First-principles data

According to rev-vdW-DF2, the reaction (CH3)2NNH2* → N(CH3)2* + NH2* on Ru(0001) precovered with 9.8 CO per nm² (1.02 nm² cell) (remark: the layer rearranges into a higher form than its reference, and a lower one may exist) has a N···N distance in the TS, breaking bond of 2.33 Å, an imaginary frequency of the transition state (magnitude, rigid slab) of 154 cm-1, a net charge on the adsorbate at the saddle point (Bader partitioning) of -0.03 e and a ZPE difference between transition state and initial state of -0.13 eV.